compound & space group & theory & enthalpy of formation [eV/atom] \\
\hline
Dy2PCl2 & P-3m1, No. 164 & r2SCAN & -2.27 \\
Sr2AgInP2H2 & P-4m2, No. 115 & r2SCAN & -0.65 \\
Sn2SbSe & R-3m & r2SCAN & -0.13 \\
Mg4Pt2H & I-42m, No. 121 & PBEsol & -0.57 \\
Hf(SO4)2 & P-3m1, No. 164 & optB86b-vdW & -1.97 \\
Hf5MoAl2 & R-3m & r2SCAN & -0.15 \\
Pa2PbC & P4/nmm, No. 129 & r2SCAN & -0.20 \\
Cs2W3Mo3Te3Se3 & P-6, No. 174 & vdW-DF-cx & -0.52 \\
SrLa2O2(O2)2 & C2/m, No. 12 & r2SCAN & -2.74 \\
Rb3Ag2GaS4 & Pna2_1, No. 33 & r2SCAN+rVV10 & -0.96 \\
La2ZrTiO4N2 & Pc & r2SCAN & -3.01 \\
Be3Nb2N4 & P-3m1, No. 164 & r2SCAN & -1.24 \\